Computed values

tungsten diselenide (0001) (P6₃/mmc) grown on Al₅C₃N(0001) (P6₃/mmc) by r²SCAN+rVV10 → work of separation 0.536 J/m², shortest distance across 2.86 Å, interface dipole -0.129 eV
scandium arsenide (100) (Fm3̄m) grown on iridium oxide (110) (P4₂/mnm) by r²SCAN+rVV10 → work of separation 2.55 J/m², shortest distance across 2.00 Å, contact potential -1.73 eV